formula, symmetry, case, functional, remark, result
RbInPo, Cmcm, "(001) surface, 13.8 Å film", TM, -, EA 2.89 eV
TiNi6Ge6, P6/mmm, "(10-11) surface, 11.3 Å film", GGA-PBEsol, -, mean distance to the closest neighbouring atom 2.400 Å; separation of the film's two opposite outermost atomic planes 10.01 Å; minimum distance between any two atoms 2.322 Å
IrPt₈, I4/mmm, "(100) surface, 8.3 Å thick", GGA-PBEsol, -, workfunction 5.51 eV
Sc₂Se₃, R-3m, "nanosheet, 1L", DFT-LDA, -, EA 5.11 eV
Nb2MoCu, P4/mmm, "neutral Nb-on-Cu antisite, 32-atom cell, from the pure elements", GGA-PBEsol, -, defect formation enthalpy ΔHf 0.31 eV
RbTlS, P3m1, "(11-20) surface, 8.6 Å film", MACE-MPA-0+D3(BJ) (machine-learned potential), -, surface energy 0.34 J/m^2
NbMoS2Se2, P-6m2, "neutral Se vacancy, 24-atom cell, from the pure elements", PET-OMat-S (machine-learned potential), doubtful: it includes the strain energy of another functional's geometry, defect formation enthalpy ΔHf 3.00 eV
Au₃Ag₇, P-1, "In_{Au} defect (next to 10 Ag and 2 Au), on 1 of 9 sublattice sites", PET-OMat-S (machine-learned potential), -, energy of substitution -0.14 eV